| crystal | space group | case | method | remark | result |
|---|---|---|---|---|---|
| hexagonal Pd$_2$Si | P$\bar{6}$2m, no. 189 | diffusion of interstitial N, rate-limiting transition state for 3D diffusion, N with 2 Si and 3 Pd neighbors | r2SCAN | - | QTAIM atomic charge q(N) -1.74 e; nitrogen atomic volume V from Bader partitioning 10.4 Å³ |
| gas-phase fragmentation of the MoO$_2$⁻ anion to MoO⁻ and atomic oxygen | - | - | ωB97M-V//ωB97X-D3(BJ) | not checked against measurements; a ground state's spin is unsure | dissociation energy D_0 7.16 eV |
| hexagonal SrCuP | P6$_3$/mmc, no. 194 | DFT-r2SCAN optimised crystal structure | r2SCAN with spin–orbit coupling + Boltzmann transport with a constant relaxation time | the same calculation in r2SCAN missed its lab check on Hall coefficients for a constant mean free path; its Fermi surface is small, so slight doping could change this greatly; it has a gap, or nearly one, in some functional, so may be no metal; the mean Hall coefficient's sign depends on the scattering that is assumed; so anisotropic that a polycrystal's value can lie far from the mean | low-field Hall coefficient R$_0$ for H ∥ a at T = 295 K 283 ×10⁻¹⁰ m³/C; low-field ordinary Hall coeff. (295 K, B ∥ c, n-type negative) 556 ×10⁻¹⁰ m³/C; ordinary R$_H$ at 295 K (low-field limit, directional average, negative if electron-like) 374 ×10⁻¹⁰ m³/C |
| fluorine substituting for oxygen in amorphous Ga$_2$O$_3$ | - | O site, first-shell Ga at 1.86, 1.94, 2.05 and 2.08 Å in the undefected cell | r2SCAN | a learned potential made the glass; not checked against measurements; one site in one model; the ion has left its site, so it's more like an interstitial near a neutral vacancy; a lower form of another sort isn't counted | (1+/1-) charge transition level below the CBM -0.18 eV |
| Si–N bond cleavage by F⁻ in the silicon nitride cluster model Si(NH$_2$)F$_2$-NHSiH$_3$ in aqueous solution | - | explicit solvation by 3 further H2O, 1 mol dm⁻³ etchant, by an associative mechanism | PBE0-D3(BJ)/SMD//B3LYP-D4 | this method missed its lab check; ωB97M-V's Si-N barriers are far below those from measured etch rates | largest free energy barrier at 25 °C measured from the reactants or any preceding on- or off-pathway minimum 60.9 kJ mol⁻¹; common logarithm of the transition-state theory (TST) rate per bond per second in 1 molar etchant at 25 °C 2.1 |
| amorphous InGaZnO4 of low density (4.75 g/cm³) | - | interstitial H (charge 0; as H on metal; nearest metals In at 1.8 Å, Ga at 3.0 Å, Ga at 3.6 Å, Zn at 3.6 Å and Zn at 4.3 Å) | LAK on r2SCAN geometries | not checked against measurements; a learned potential made the glass; the structure isn't a minimum in HSE06; this form is never the stable one in HSE06 | second-moment width √M$_2$ of the full In, Ga and H ESR hyperfine envelope 93.4 mT; RMS field spread σ$_B$ of the whole In, Ga and H EPR hyperfine pattern about its center of gravity (largest single-nucleus contribution excluded) 17.5 mT; normalized participation ratio of the spin density (~170-atom cell) 0.029 |
| monoclinic ZrO$_2$ | - | interstitial Zr, charge +3, spin 1/2, about C1 symmetry, nucleus: Zr with 7 O at 2.01 to 2.36 Å and 1 Zr at 2.57 Å, 2.57 Å from the atom with the most spin | r2SCAN on HSE06 geometries | - | site spin magnetisation (Voronoi-cell integration) 0.329 electrons |
| cubic NiAl | Pm$\bar{3}$m, no. 221 | Ir replacing Ni | PBEsol + defect scattering theory | not checked against measurements | residual resistivity per atomic percent in the dilute limit 3.34 μΩ cm per at.% |
| o-HfO$_2$ | Pca2$_1$, no. 29 | N–vacancy complex (N$_\text{O}$–V$_\text{O}$), lowest formation energy configuration for each q | DD-r2SCAN | the supercell may bias an open shell's anisotropy; not checked against measurements | formation energy sensitivity to equibiaxial tensile strain in the (001) plane for the defect with charge 0, ∂E$_{form}$/∂ε 35 meV/%; formation energy change per unit tensile strain under [100] uniaxial stress, defect charge 0 16 meV/% |
| second transition state in the aqueous cleavage of the Si-O bond of Si(OSiH3)2(CH3)-OSiH3 (a cluster model of a low-k organosilicate) by water (helped by NH4⁺) | - | 3 further explicit waters, etchant at 1 mol/L, associative path; at this point: Si-O breaks and H transfer | ωB97M-V/SMD//B3LYP-D4 | - | WBI(Si–O_leaving) 0.41; central Si atomic charge (IAO) 1.76 e; leaving-oxygen IAO charge -0.94 e |
| BN | F-43m | Hf on B's site, charge +1, no free-carrier scattering, 1e20 defects/cm³ | r2SCAN + T-matrix and Boltzmann transport | this method missed its lab check on dopants that give free carriers; the defect's scattering is probably a little low | lattice thermal conductivity κ$_L$ at 200 K 259 W/m·K; lattice thermal conductivity κ$_L$ at 400 K 249 W/m·K; lattice thermal conductivity κ$_L$ at 600 K 226 W/m·K |
| zinc-blende GeSi | - | Re replacing Ge, modeled as ordered, q = -1 defects at 1E20/cm³, no phonon scattering by electrons or holes | PBEsol (partly with r2SCAN force constants) + T-matrix and Boltzmann transport | the same calculation in r2SCAN missed its lab check on dopants that give free carriers; the real, disordered material conducts heat much less well | lattice thermal conductivity κ$_L$ at 200 K 59.7 W/m·K; lattice thermal conductivity κ$_L$ at 400 K 34.8 W/m·K; lattice thermal conductivity κ$_L$ at 600 K 25.6 W/m·K |
| amorphous multicomponent oxide with In, Ga and Zn cations in a mole ratio of 1:3:2 | - | O atom (bonded to 1 Ga and 3 Zn; to 1 Ga and 2 Zn without the defect; 2.68 Å from the defect) at an O vacancy (charge +2; the missing O was bonded to 3 Ga; nearest metals Ga at 1.7 Å, Ga at 1.9 Å, Zn at 3.1 Å, Zn at 3.3 Å and Ga at 3.4 Å) | r2SCAN | not checked against measurements; a learned potential made the glass; includes a lasting rearrangement of the glass; without the cell's charged background, about 0.2 eV higher per unit of positive charge; with the core hole its sign may differ | initial-state O 1s core-level binding energy shift relative to the O average in the defect-free film 0.42 eV; O 1s binding energy shift in the initial-state approximation, relative to the same atom without the defect 1.06 eV |
| CsCl-type NiAl(110) / Si-terminated fluorite NiSi2(111) junction | - | layers listed bottom to top, 12:11 commensurate supercell, up to 1.8% strain, close-packed directions misaligned by 6° between successive crystals | PBEsol + Landauer transport | the same calculation in r2SCAN missed its lab check on sharp joins of pure metals; an idealized interface | Sharvin-corrected specific resistance 3.16 fΩ m²; mean electron reflectivity (incidence from the lower NiAl) 78.4 %; mean backscattering probability for electrons from the upper NiSi$_2$ 62.7 %; G/A (Landauer) 0.2234 ×10¹⁵ S/m² |
| gas-phase electron-impact dissociative ionization WBr5 + e⁻ → Br⁺ + WBr4 + 2e⁻ | - | - | PBE0-D3(BJ)//ωB97X-D3(BJ) | not checked against measurements | thermochemical threshold at 0 K 13.84 eV |
| cubic Cu | Fm$\bar{3}$m, no. 225 | H adatom on the (111) surface, vicinal (332) face without reconstruction, 11.7 Å terraces separated by close-packed B ledges (triangular microfacets), one hydrogen atom per 7.6 Å of ledge, H occupying an hcp hollow at the ledge and bonding to 1 ledge and 2 terrace Cu | PBEsol | converged only to about 0.04 eV | work function change relative to the clean surface 0.05 eV |
| [Pb(H$_2$O)$_6$]²⁺ = [Pb(OH)(H$_2$O)$_4$]⁺ + H$_2$O + H⁺ (aqueous) | - | - | ωB97M-V/C-PCM//B3LYP-D4 with no outer waters and a literature proton hydration energy | the same calculation in ωB97M-V/SMD missed its lab check | acid ionization constant (pK_a) at 25 °C 1.1 |
| aqueous cleavage of the Si-O bond of Si(OSi(OH)3)2(OH)-OSi(OH)3 (a cluster model of SiO2) by HF | - | explicit solvation by 3 further H2O, 1 mol dm⁻³ etchant, by an associative mechanism | ωB97M-V/SMD//B3LYP-D4 | this method missed its lab check | ΔE$_{el}$(separated reactants → reactant complex) -53.8 kJ mol⁻¹; electronic energy of the first saddle point (Si–F bond making with H transfer) relative to the separated-reactant asymptote -13.2 kJ mol⁻¹; electronic energy of the adduct intermediate relative to the separated reactants -26.6 kJ mol⁻¹; electronic energy of TS2 (Si-O bond cleavage and H transfer) relative to the separated reactants -18.0 kJ mol⁻¹; electronic energy ΔE of the product complex referenced to the free reactants -65.1 kJ mol⁻¹ |
| Me-amd adlayer on Ru(0001) | - | 1.59 nm² cell, Me-amd: N,N'-dimethylacetamidinate | optB88-vdW//rev-vdW-DF2 | not checked against measurements | ΔE$_f$ per adsorbate at θ = 0.6 nm⁻² (ref. CH$_4$(g), NH$_3$(g), H$_2$(g)) 2.43 eV; ΔE$_f$ per adsorbate at θ = 1.3 nm⁻² (ref. CH$_4$(g), NH$_3$(g), H$_2$(g)) 2.52 eV; ΔE$_f$ per adsorbate at θ = 1.9 nm⁻² (ref. CH$_4$(g), NH$_3$(g), H$_2$(g)) 2.59 eV; ΔE$_f$ per adsorbate at θ = 2.5 nm⁻² (ref. CH$_4$(g), NH$_3$(g), H$_2$(g)) 2.62 eV; ΔE$_f$ per adsorbate at θ = 3.1 nm⁻² (ref. CH$_4$(g), NH$_3$(g), H$_2$(g)) 2.68 eV; ΔE$_f$ per adsorbate at θ = 3.8 nm⁻² (ref. CH$_4$(g), NH$_3$(g), H$_2$(g)) 2.84 eV |
| amorphous Ta2O5 with 4.7 OH per nm² | - | reaction C2H3O2* + H2O → AcOH + OH* at a full inhibitor layer of acetic acid (bound by AcOH + OH* → C2H3O2* + H2O; 3.9 per nm²), 1.27 nm² cell | ωB97M-V//r2SCAN+rVV10 | r2SCAN+rVV10 missed its lab check on layers' densities and losses; includes a rearrangement of the surface; one patch of a glass that a learned potential made; the reference surface relaxed to a lower form; the slab has a lower form | activation barrier from the adsorbed state 0.29 eV |
| W(C$_2$H$_5$)F$_3$_ads on tungsten (110) | - | - | optB88-vdW//rev-vdW-DF2 | the same calculation in rev-vdW-DF2 missed its lab check | E$_{form}$ using solid W and CH$_4$, HF and H$_2$ gases as references -2.49 eV |
| reactant complex of the gas-phase protolysis Rh(acac)3 + HCl → Rh(acac)2Cl + Hacac | - | singlet; Hacac: acetylacetone (enol), acac: acetylacetonate | ωB97M-V//ωB97X-D3(BJ) | not checked against measurements | enthalpy relative to the separated reactants at 298 K -34.6 kJ mol⁻¹ |
| clean InP(110) | - | reaction H2S(g) → SH* + H* (dissociative adsorption; SH goes to the In atom and H to the P atom) at two top atoms that surface each other across a trough (bare In and bare P), 1.47 nm² cell | HSE06-D3(BJ)//r2SCAN+rVV10 | its k-points omit Γ, so the gap may be too wide | computed band gap of the thin slab before the reaction step (surface states included) 2.37 eV; pre-reaction HOMO level of the slab relative to E$_{vac}$ -5.83 eV; lowest unoccupied energy level of the starting slab with respect to vacuum -3.46 eV; computed gap between the highest occupied and lowest unoccupied levels of the thin slab at the transition state (surface states included) 2.37 eV; computed thin-slab band gap including surface states with the products adsorbed 2.30 eV |
| orthorhombic Ti$_2$Sn$_3$ | Cmce, no. 64 | r²SCAN geometry, a < c < b setting | HSE06 | - | resistivity–mean free path product for transport along a, constant-λ approximation 36.9 ×10⁻¹⁶ Ω m²; ρ₀λ product along b (constant mean free path approximation) 59.5 ×10⁻¹⁶ Ω m²; (ρ₀λ)_c, constant mean free path 25.3 ×10⁻¹⁶ Ω m²; resistivity × mean free path (constant MFP, based on direction-averaged conductivity) 36.0 ×10⁻¹⁶ Ω m² |